DFT results

Calculations on the reaction O-[C6H15Si]* + HfCp(NMe2)3 → O-Hf(C5H5)(NMe2)2* + [C6H15Si]NMe2 (HfCp(NMe2)3 = (cyclopentadienyl)tris(dimethylamido)hafnium) at a full inhibitor layer of butyl(dimethylamino)dimethylsilane (bound by SiMe2(nBu)(NMe2) + H* → SiC6H15* + C2H7N; 2.1 per nm²) on amorphous SiO2 with 4.1×10¹⁴ OH/cm² (supercell area of 1.45 nm²) with rev-vdW-DF2//r2SCAN+rVV10 (remark: not checked against measurements; a higher saddle may lie on the way; from a constrained structure, not a true saddle; one patch of a glass that a learned potential made; the slab has a lower form) yield a transition-state energy referenced to the reactants at infinite separation of 2.44 eV and an ETS − EIS, with the adsorbed state as initial state (IS) of 3.15 eV.